DFT results

[rev-vdW-DF2] hydroxylated (101) face of α-cristobalite SiO2 with 4.9 OH nm⁻² present as single silanols, band of the Si-O stretch of OH bonded to Si (one mode per cell) at the reacting site after the step O-MoCl4* + H2S → O-MoCl3(SH)* + HCl (earlier: MoCl5 binds at O-H and loses Cl as HCl), cell covering 1.6 square nanometres (remark: the product may have lower forms): avg. bond length (stretching bonds) = 1.643 Å